DFT results

When a Br_{Te} center in Ni2Y5Te (Fmmm, #69) (1 out of 4) is calculated with SevenNet-0 (machine-learned potential), the substitution energy E_sub is 1.11 eV.
When a Cu_{Ag} center (site 2 of 2) in SnAg2BaS3Se (P1, #1) (1 out of 8) is calculated with HSE06, the substitution energy E_sub is -0.12 eV.
When a Bi_{P} center (site 4 of 8) in ordered Ta0.375Nb0.625P (Cm, #8) (1 out of 16) is calculated with r2SCAN, the substitution energy E_sub is 4.16 eV.
We ran MACE-MPA-0 (machine-learned potential) on a P_{O} center (6-fold site) in SnCa6O8 (Fm-3m, #225) (1 out of 16) and found that its substitution energy E_sub is 7.12 eV.
When a Fe_{Co} center in Al4Ni3Co (P4/mmm, #123) (1 out of 8) is calculated with MACE-MPA-0 (machine-learned potential), the substitution energy E_sub is 0.34 eV.
We ran MS1 on an Al_{Au} center in A15 AuV3 (Pm-3n, #223) (1 out of 8) (remark: doubtful: it includes the strain energy of another functional's geometry) and found that its substitution energy E_sub is -0.48 eV.
When a Ra_{Rb} center (site 1 of 2) in Rb2GeF6 (P63mc, #186) (1 out of 8) is calculated with HSE06, the substitution energy E_sub is -0.09 eV.
We ran LDA on a Hg_{Ga} center (site 1 of 2) in Ga4SrO7 (C2/c, #15) (1 out of 8) (remark: doubtful: it includes the strain energy of another functional's geometry) and found that its substitution energy E_sub is 5.30 eV.
When a Sb_{Pb} center (6-fold site) in minium (Pb3O4) (1 out of 12) is calculated with SevenNet-0 (machine-learned potential), the substitution energy E_sub is -2.31 eV.
When a Br_{Te} center in BiYLaTe (R3m, #160) (1 out of 7) is calculated with r2SCAN, the substitution energy E_sub is 0.75 eV.
We ran rev-vdW-DF2 on a Sb_{Te} center (site 3 of 3) in monoclinic TaTe2 (C2/m, #12) (1 out of 18) (remark: doubtful: it includes the strain energy of another functional's geometry) and found that its substitution energy E_sub is 0.84 eV.
When Al substituting for Fe in FeAuZn (P4/nmm) (1 in 8) is calculated with AM05 (remark: doubtful: it includes the strain energy of another functional's geometry), the substitution energy E_sub is -0.77 eV.
When a S_{P} center in Mg3Rb2GeP4 (C222, #21) (1 out of 16) is calculated with HSE06, the substitution energy E_sub is -1.05 eV.
We ran r²SCAN+rVV10 on a Ge_{V} center in V2HfO7 (Pa-3, #205) (1 out of 8) and found that its substitution energy E_sub is 5.43 eV.
When a C_{Se} center in α-GeSe (1 out of 16) is calculated with optB86b-vdW (remark: doubtful: it includes the strain energy of another functional's geometry), the substitution energy E_sub is 3.92 eV.
We ran r²SCAN+rVV10 on Ga substituting for B in Sc2Rh4Cu2B (I4/mmm) (1 in 4) and found that its substitution energy E_sub is 2.07 eV.
We ran r²SCAN+SOC on a Zn_{Ge} center in Ir7Sc4Ge6 (Im-3m, #229) (1 out of 12) and found that its substitution energy E_sub is 0.94 eV.
When a Sc_{Al} center in gahnite (Al2ZnO4) (1 out of 16) is calculated with HSE06 (remark: doubtful: it includes the strain energy of another functional's geometry), the substitution energy E_sub is -0.71 eV.
When a P_{O} center (site 3 of 4) in dolerophanite (Cu2SO5) (1 out of 20) is calculated with r²SCAN+D3(BJ)-ATM (remark: doubtful: it includes the strain energy of another functional's geometry), the substitution energy E_sub is 3.20 eV.
We ran r²SCAN+SOC on a Ti_{W} center (site 3 of 4) in W3Ta2 (P4/mmm, #123) (1 out of 24) (remark: doubtful: it includes the strain energy of another functional's geometry) and found that its substitution energy E_sub is 0.21 eV.
When a Se_{Te} center in PdTe2O5 (C2/c, #15) (1 out of 8) is calculated with SevenNet-0 (machine-learned potential), the substitution energy E_sub is 0.75 eV.
When Hf substituting for Ta in TaNbW6 (P4/mmm) (1 in 4) is calculated with WC (remark: doubtful: it includes the strain energy of another functional's geometry), the substitution energy E_sub is 0.38 eV.
We ran PBEsol on Nb substituting for Ti in TiRhZn (P-3m1) (1 in 12) and found that its substitution energy E_sub is 0.98 eV.
We ran r²SCAN+SOC on Hf substituting for Zn in InGaZnO4 (R3m) (1 in 4) and found that its substitution energy E_sub is -1.88 eV.